Simulation summary

When GdGaH (space group Cmcm) is calculated with r²SCAN, the shear modulus is 48.9 GPa and the Young's modulus is 121 GPa.
We ran r²SCAN on Sc$_{2}$Pt (space group Pnma) and found that its shear modulus is 29 GPa and its Young's modulus is 79 GPa.
We ran r²SCAN on Ta$_{3}$WC$_{2}$As$_{2}$ (space group P3m1) and found that its shear modulus is 109 GPa and its Young's modulus is 282 GPa.
We ran r²SCAN on Heusler ScCu$_{2}$In (space group Fm$\bar{3}$m) and found that its shear modulus is 52 GPa and its Young's modulus is 135 GPa.
When Ti$_{2}$Mo$_{2}$N$_{3}$ (space group R$\bar{3}$m) is calculated with r²SCAN, the shear modulus is 155.3 GPa and the Young's modulus is 399 GPa.
We ran PBE on CrN (space group P6$_{3}$mc) and found that its shear modulus is 209 GPa and its Young's modulus is 503 GPa. Measurements on CrN (Fm-3m) find a Young's modulus of 400 GPa (298 K).
When Li2BeO2 (space group P21/c) is calculated with r²SCAN, the shear modulus is 56.9 GPa and the Young's modulus is 139 GPa.
When NaBO$_{2}$ (space group P2$_{1}$/c) is calculated with r²SCAN+rVV10, the shear modulus is 43 GPa and the Young's modulus is 106 GPa.